Simulation summary

With RPBE on rescaled r2SCAN geometries, we obtain for P at a vacancy trap site in cubic Al (aluminum) (Fm-3m, no. 225) (vacancies in thermal equilibrium, PH₃ and H₂ partial pressures of 1 bar each, neglecting compound formation) (remark: not checked against measurements) a log₁₀ solubility of P (P/host atomic ratio) at 100 °C of -6.7 and a log₁₀ solubility of P (P/host atomic ratio) at 400 °C of -2.5.